Simulation summary

r²SCAN gives ScSn2 (I41/amd) an a-axis resistivity at 300 K of 24 μΩ cm and an electrical resistivity along the c axis at 300 K of 66 μΩ cm.